{"formula": "(01-18)-oriented Hf2Zr5B4N4 surface", "sg": "R-3m", "xc": "r2SCAN meta-GGA", "surface energy γ [J m⁻²]": 2.41}
{"formula": "(01-12)-oriented YThBeAl2Si3 surface", "sg": "P3m1", "xc": "r2SCAN meta-GGA", "surface energy γ [J m⁻²]": 1.11}
{"formula": "(151)-oriented Sc2NiSi6 surface", "sg": "Cmmm", "case": "spin polarization neglected", "xc": "r2SCAN meta-GGA", "surface energy γ [J m⁻²]": 1.45}
{"formula": "Ta2Co2AlGe", "sg": "P-4m2", "case": "(111) surface", "xc": "r2SCAN meta-GGA", "surface energy γ [J m⁻²]": 2.29}
{"formula": "(021)-oriented NaCaSbO4 surface", "sg": "Pbcn", "xc": "r2SCAN meta-GGA", "surface energy γ [J m⁻²]": 0.98}
{"formula": "(10-10)-oriented delta1-molybdenum mononitride surface", "xc": "r2SCAN meta-GGA", "surface energy γ [J m⁻²]": 1.72}
{"formula": "(101)-oriented Cd2OSe surface", "sg": "I-42d", "xc": "r2SCAN meta-GGA", "surface energy γ [J m⁻²]": 0.58}
{"formula": "Sc3Hf2B4N3", "sg": "P63mc", "case": "(0001) surface", "xc": "r2SCAN meta-GGA", "surface energy γ [J m⁻²]": 2.99}
{"formula": "(331)-oriented Co2MoAl surface", "sg": "Fm-3m", "xc": "r2SCAN meta-GGA", "surface energy γ [J m⁻²]": 2.78}
{"formula": "(1-20)-oriented Tl4SiCS6 surface", "sg": "P-1", "xc": "r2SCAN+rVV10", "surface energy γ [J m⁻²]": 0.24}
{"formula": "Na3Ba2Th3F18", "sg": "Im-3m", "case": "(211) surface", "xc": "r2SCAN meta-GGA", "remark": "perhaps lowered by a distortion", "surface energy γ [J m⁻²]": 0.60}
{"formula": "(110)-oriented MgTiVO4 surface", "sg": "P4122", "xc": "r2SCAN+U", "remark": "may be polar", "surface energy γ [J m⁻²]": 1.50}
{"formula": "(001)-oriented Cr4ZrN5 surface", "sg": "I4/m", "xc": "r2SCAN meta-GGA", "surface energy γ [J m⁻²]": 1.26}
{"formula": "NbGaSi", "sg": "Fdd2", "case": "(113) surface", "xc": "r2SCAN meta-GGA", "surface energy γ [J m⁻²]": 1.88}
{"formula": "(10-10)-oriented KAu4In6 surface", "sg": "P-6m2", "xc": "r2SCAN meta-GGA", "surface energy γ [J m⁻²]": 0.54}
{"formula": "(103)-oriented TiFeCo2 surface", "sg": "P4/mmm", "xc": "r2SCAN meta-GGA", "surface energy γ [J m⁻²]": 2.56}
{"formula": "(021)-oriented Cu4Se5S surface", "sg": "Pmmn", "xc": "r2SCAN meta-GGA", "surface energy γ [J m⁻²]": 0.31}
{"formula": "(331)-oriented YNbRu2 surface", "sg": "Fm-3m", "xc": "r2SCAN meta-GGA", "surface energy γ [J m⁻²]": 2.08}
{"formula": "Zr3Ni", "sg": "Cmcm", "case": "(111) surface, no spin", "xc": "r2SCAN meta-GGA", "remark": "perhaps lowered by a distortion", "surface energy γ [J m⁻²]": 1.65}
{"formula": "(10-14)-oriented NaZnSnPS surface", "sg": "R3m", "xc": "r2SCAN+rVV10", "remark": "may be polar", "surface energy γ [J m⁻²]": 0.74}
{"formula": "Li6TlSn8Br24", "sg": "C2", "case": "(100) surface", "xc": "r2SCAN meta-GGA", "surface energy γ [J m⁻²]": 0.05}
{"formula": "(110)-oriented K4SnO surface", "sg": "F-43m", "xc": "r2SCAN meta-GGA", "surface energy γ [J m⁻²]": 0.16}
{"formula": "(100)-oriented nickel(IV) oxide surface", "sg": "Fd-3m", "case": "spin polarization neglected", "xc": "r2SCAN+U", "surface energy γ [J m⁻²]": 1.59}
{"formula": "(0001)-oriented CsNb3O6 surface", "sg": "P-62m", "xc": "r2SCAN+rVV10", "surface energy γ [J m⁻²]": 0.43}